Simulation summary

crystal & symmetry & functional & result \\
\hline
V2Ru2Ge & No. 166 & r2SCAN & bulk resistivity at room temperature 17.8 micro-ohm cm \\
β′-AgZn & No. 221 & r2SCAN & defect-free London length λL calculated with r2SCAN, including the spin-orbit correction if any 24 nm; clean-limit coherence length (r2SCAN, with any SOC correction) 10448 nm; λ⟨ω²⟩ (r2SCAN, with any SOC correction) 58 meV²; α²F-weighted log-average phonon energy from r2SCAN, including any correction for SOC 9.1 meV \\